Simulation summary

Calculations on BI* on Mo(110) with RPBE//rev-vdW-DF2 (remark: the same calculation in rev-vdW-DF2 missed its lab check; some starts fell apart, so it may be short-lived) yield a formation energy E_f with respect to gaseous BH3, HI and H2 of -2.02 eV. With optB88-vdW//rev-vdW-DF2, we obtain for CH3CNHCH3* on Ru(10-15) (remark: the same calculation in rev-vdW-DF2 missed its lab check) a formation energy E_f with respect to gaseous CH4, NH3 and H2 of 1.43 eV. With hybrid DFT (HSE06), we obtain for self-trapped holes (a peroxide at charge +2) in amorphous InGaZnO4 of low density (4.75 g/cm³) (on atoms within a few Å of an O site at the top of the valence band, originally bonded to Zn at 2.00 Å, Zn at 2.07 Å, Zn at 2.18 Å, In at 2.20 Å, Fermi level at the conduction band minimum, against the perfect film) (remark: a learned potential made the glass; not checked against measurements, and a related check on crystals missed; one site in one model) a defect formation energy E^f[X^q] for q = +2 of 4.12 eV. With optB88-vdW//rev-vdW-DF2, we obtain for C adatom on Rh(211) (remark: the same calculation in rev-vdW-DF2 missed its lab check) an E_f (vs. CH4(g), H2(g)) of 1.07 eV.